Computed values

Compound & Symmetry & System & Method & Average volume per atom [Å3/atom] \\
\hline
Ag1 Ta1 Zr1 & Cmme & - & PBEsol & 19 \\
chalcopyrite CuBSe$_2$ & - & +1.5% uniaxial strain along [110] & PBEsol & 17 \\